DFT results

Compound	Symmetry	Method	Mean local plus induced spin moment per Cu atom [Bohr magnetons]
CuSnSbO₆	P4₂nm	DFT (r2SCAN)	1.91